Computed values

With rev-vdW-DF2, we obtain for Sn3Ge4C in P3m1, No. 156 (external pressure of 1.5 GPa) a volume of 24.7 Å³ per atom.
With r2SCAN, we obtain for InB3P4 in P-4m2, No. 115 a volume of 14.5 Å³ per atom.
With r2SCAN, we obtain for Ba2P in I4/mmm a volume of 35.8 Å³ per atom.
With AM05, we obtain for HfVSi2O7 in C2, No. 5 a volume of 11.5 Å³ per atom.
With LDA, we obtain for Na2BiInTe4 in P2/m, No. 10 a volume of 30.0 Å³ per atom.
With PBEsol, we obtain for Hg2CdSeTe2 in Cm a volume of 32.4 Å³ per atom.
With r2SCAN, we obtain for ordered Mg0.4Cd0.6Te in R3m, No. 160 a volume of 34.7 Å³ per atom.
Calculations on NiPt5Fe2 in I4/mmm with PET-OMat-S (machine-learned potential) yield a volume of 14.3 Å³ per atom.
With r2SCAN, we obtain for BeIn2SiN4 in I-42m a volume of 11.7 Å³ per atom.
Calculations on Ru3NbN4 in Pm-3m, No. 221 with LDA (remark: doubtful) yield a volume of 9.7 Å³ per atom.
Calculations on Ba2CaB2S6 in C2/m, No. 12 with SevenNet-l3i5+D3(BJ) (machine-learned potential) yield a volume of 23.6 Å³ per atom.
With r2SCAN, we obtain for B3N2P in I-4m2, No. 119 (under biaxial strain of +0.75% in the (110) plane) a volume of 7.8 Å³ per atom.
Calculations on MgZn2In2O6 in R3m, No. 160 with MACE-MPA-0 (machine-learned potential) yield a volume of 13.2 Å³ per atom.
Calculations on ordered SrLuCuSe1.5S1.5 in Cm, No. 8 (uniaxial [010] strain of +1.5%) with PET-MAD-S 1.6 (machine-learned potential) yield a volume of 22.6 Å³ per atom.
Calculations on MgCuZn2 in P4/mmm, No. 123 with PBEsol yield a volume of 14.6 Å³ per atom.
With HSE06, we obtain for KRbAuBr3F in Pm, No. 6 a volume of 31.3 Å³ per atom.
With PBEsol, we obtain for Fe8Ga in I4/mmm a volume of 11.1 Å³ per atom.
Calculations on CdHgMg4S6 in P3m1, No. 156 with LDA yield a volume of 22.8 Å³ per atom.
Calculations on PtAg3 in P4/mmm, No. 123 with PBEsol yield a volume of 16.1 Å³ per atom.
Calculations on ordered VPtS3Te0.5Se0.5 in Cm, No. 8 with r²SCAN+D3(BJ) yield a volume of 19.6 Å³ per atom.
With PBEsol, we obtain for GaAl3N3P in Amm2, No. 38 a volume of 12.7 Å³ per atom.
Calculations on K2CaSn2S4 in C2/m, No. 12 with r2SCAN yield a volume of 30.9 Å³ per atom.
Calculations on NaPbSb in P4/nmm, No. 129 with PET-OMat-S (machine-learned potential) yield a volume of 34.6 Å³ per atom.
With LDA, we obtain for TiTaWAl in Pmmm, No. 47 a volume of 15.7 Å³ per atom.